Formula	Space group	System	Method	Remark	Result	lab value
As$_{2}$InP$_{2}$Tl$_{3}$	No. 5	-	PET-OMAD-S (machine-learned potential)	-	K$_{0}$ 51 GPa	-
CdPbS$_{2}$	No. 156	lattice fixed to that of PbCdSe$_{2}$	LDA	-	theoretical band gap 1.10 eV	-
AlCu$_{2}$PdPt$_{2}$Ti$_{3}$	No. 38	-	GGA-PBEsol	-	atomic volume 14.4 Å3/atom	-
Sb3GaSe4Te2	Cm	-	rVV10	-	formation energy per atom -0.23 eV atom⁻¹	-
Cd$_{3}$S$_{5}$Se$_{3}$Zn$_{5}$	No. 156	lattice fixed to that of Mg$_{3}$Zn$_{5}$S$_{5}$Se$_{3}$	r²SCAN	-	wavenumber of the lowest-lying optical phonon at the Brillouin zone centre (negative if imaginary) 21.62 cm⁻¹; mean high-frequency relative permittivity 5.808; static refractive index n(0) averaged over directions 2.410	-
gadolinium vanadate (GdVO$_{4}$)	No. 141	-	LDA+U	-	theoretical band gap 3.14 eV	-
C$_{2}$LiS$_{2}$	No. 12	-	GGA-PBEsol	doubtful	static k value 9.8	-
KNaO$_{2}$Zn	No. 15	-	HSE	-	formation energy per atom -1.38 eV atom⁻¹	-
ZrW2N3	Cm	-	HSE	doubtful: it includes the strain energy of another functional's geometry	formation energy per atom -0.68 eV atom⁻¹	-
Ga$_{6}$SSb$_{3}$Se$_{2}$	No. 12	-	GGA-PBEsol	-	atomic volume 21.1 Å3/atom	-
GaMoTa	No. 107	-	HSE	-	density of states N(E) averaged over approximately E$_{F}$ ± 0.2 eV 0.183 states/eV per atom; mean Fermi velocity ⟨v$_{F}$⟩ 3.961 10⁵ m/s; VRH shear modulus G 110.7 GPa; Young's modulus (Voigt–Reuss–Hill average) 282.0 GPa; second-order elastic constant C$_{11}$ 326.8 GPa; second-order elastic constant C$_{12}$ 152.1 GPa	-
MgS$_{6}$Sr$_{5}$	No. 12	lattice fixed to that of Ca$_{5}$MgS$_{6}$	M06	-	theoretical direct band gap 4.574 eV	-
Al$_{3}$BaPt	No. 107	-	MACE-MPA-0 (machine-learned potential)	-	VRH shear modulus G 33.17 GPa; Young's modulus (Voigt–Reuss–Hill average) 85.18 GPa; second-order elastic constant C$_{11}$ 102.5 GPa; second-order elastic constant C$_{12}$ 38.46 GPa; second-order elastic constant C$_{13}$ 52.19 GPa; second-order elastic constant C$_{33}$ 101.9 GPa	-
PtSBr2	P21/m	+1% biaxial strain in the (100) plane	r2SCAN+rVV10	-	theoretical direct band gap 1.566 eV	-
Cu$_{2}$SnY	No. 225	-	GGA-PBEsol	-	ρ 7.959 g/cm3; average nearest-neighbor distance 2.831 angstrom; unit cell dimension a 6.537 angstrom; average nearest-neighbor distance at the 8-coordinate Sn site 2.831 angstrom	-
AlTaW$_{2}$	No. 131	-	LDA+SOC	-	atomic volume 15.4 Å3/atom	-
AgCu$_{2}$Zn	No. 6	-	LDA	-	atomic volume 12.7 Å3/atom	-
CuIr$_{4}$	No. 87	-	PET-OMat-S (machine-learned potential)	-	atomic volume 14.1 Å3/atom	-
GeSiSn	No. 156	-	PET-OMat-S (machine-learned potential)	without LO-TO splitting	maximum zone-center phonon frequency (no LO-TO splitting) 390 cm⁻¹	-
ZnIn2Se4	I-4	-	HSE	-	theoretical band gap 1.95 eV	band gap = 1.82 eV (defect chalcopyrite, photoelectric)
AuCuSi	No. 216	-	r²SCAN	-	room-temperature resistivity 7.6 μΩ-cm	-
CN$_{4}$Nb$_{3}$Ta$_{2}$	No. 156	-	GGA-PBEsol	without LO-TO splitting	maximum zone-center phonon frequency (no LO-TO splitting) 685 cm⁻¹	-
AlLu$_{2}$O$_{6}$Sc	No. 12	-	MACE-MPA-0 (machine-learned potential)	-	wavenumber of the lowest-lying optical phonon at the Brillouin zone centre (negative if imaginary) -78.20 cm⁻¹	-
Cs$_{2}$F$_{5}$Rh	No. 123	-	r²SCAN	doubtful	harmonic average of the effective mass of holes over crystal directions 8.886 m_e	-